Within RPBE//rev-vdW-DF2, the reaction Ni(CH3CH(CH3)NC(CH3)NC(CH3)CH3)(iPr-amd)* → Ni(iPr-amd)* + CH3CH(CH3)NC(CH3)NC(CH3)CH3* on Al-terminated Ni2Al3(10-11) (iPr-amd: N,N'-diisopropylacetamidinate) (remark: the saddle has no imaginary mode on a rigid slab) is found to have an activation barrier from the adsorbed reactant of 0.51 eV.

Within HISS, one extra H2O molecule (intact or dissociated into two OH groups) in amorphous In-Ga-Zn-O (In:Ga:Zn = 2:1:2) (at a site beside a void where it rests at charge 0 as two hydroxyls, with O bonded to Ga at 1.85 Å, Zn at 1.97 Å, and O bonded to Zn at 2.01 Å, In at 2.13 Å) (remark: a learned potential made the glass; not checked against measurements, and a related check on crystals missed; one site in one model) is found to have an energy as two hydroxyls less that as the whole molecule of -0.38 eV.

Within DD-PBE0 on HSE06 geometries, a substitutional hafnium impurity at the aluminum site next to an aluminum vacancy defect in corundum (alumina) (charge +1, spin 3/2, about C1 symmetry, nucleus: O with 4 Al at 1.87 to 1.99 Å, 4.85 Å from the atom with the most spin) (remark: the ground state is unsure) is found to have an isotropic ¹⁷O hyperfine coupling a of -10.9 MHz, an axial ¹⁷O hyperfine coupling b (A∥ = a + 2b) of -7.36 MHz, a quadrupole coupling eQVzz/h of ¹⁷O of 3.04 MHz and a net spin on the atom (in its Voronoi cell) of 0.124 electrons.

Oxygen in an interstitial position next to a copper vacancy defect in CuAl₂ (copper dialuminide) [I4/mcm] was studied in GGA-PBEsol (remark: not checked against measurements), where its formation energy relative to that of O's most stable site (extreme Cu-rich limit, where a native defect costs no energy) equals 1.24 eV, its formation energy relative to that of O's most stable site (extreme Al-rich limit, where a native defect costs no energy) equals 0.35 eV and its formation energy relative to that of O's most stable site (chemical potentials midway between their two extremes) equals 0.79 eV.

Within r2SCAN molecular dynamics, the recoil ejection of AlF from the surface of initially bare Al(110), then modified (added F: 13.3 per nm²) (kick along the outward normal to the group AlF as a whole with ligands that it shared with its neighbours, which has 1 Al-Al, 5 Al-F and 1 F-Al bonds to the surface and whose Al lies 2.37 Å below the highest atom, 0.90 nm² cell at 0 K, one trajectory after a recoil of 12.36 eV) is found to have a gain in potential energy (at 7.68 fs) of 2.10 eV, a gain in potential energy (at 16.6 fs) of 4.81 eV, a gain in potential energy (at 27.33 fs) of 6.06 eV, a gain in potential energy (at 39.33 fs) of 6.32 eV, a gain in potential energy (at 55.7 fs) of 7.03 eV and a gain in potential energy (at 76.85 fs) of 7.79 eV.

The etch step (*O)3Si(CH3) + HCl(g) → (*O)3SiCl + CH4(g) (HCl replacing CH3) on α-cristobalite SiO₂(101) surface with 4.9 single silanols/nm² (cell area 1.63 nm²) was studied in HSE06-D3(BJ)//r2SCAN+rVV10 with a CCSD(T) cluster correction (remark: r2SCAN+rVV10 missed its lab check on barriers), where its activation barrier (from the adsorbed state) equals 2.32 eV.

gaseous MgH(NEt2) (name: (diethylamido)hydridomagnesium) was studied in binary-encounter-Bethe (BEB) theory on Hartree-Fock orbitals with an ωB97M-V threshold (remark: not checked against measurements), where its electron-impact ionization rate coefficient (Maxwellian electrons, kT = 2 eV) equals 8.4e-16 m³/s, its electron-impact ionization rate coefficient (Maxwellian electrons, kT = 3 eV) equals 4.9e-15 m³/s, its electron-impact ionization rate coefficient (Maxwellian electrons, kT = 5 eV) equals 2.6e-14 m³/s and its electron-impact ionization rate coefficient (Maxwellian electrons, kT = 10 eV) equals 1.2e-13 m³/s.

Within RPBE//rev-vdW-DF2, SiCl₄* → SiCl₃* + Cl* on F-precovered, Si-terminated Mo₃Si(110) (14.8 F/nm²) (supercell area of 1.35 nm²) (remark: the surface itself rearranges; the layer has a lower arrangement that the search missed; the barrier may be too high, as the path starts above the reactants' lowest state; the layer rearranges into a higher form than its reference, and a lower one may exist; may include a further rebuilding of the surface; no saddle was found on the path; the reactant is unbound in this method, so this means little) is found to have an energy of the proposed path's top above the adsorbed reactant of 3.51 eV.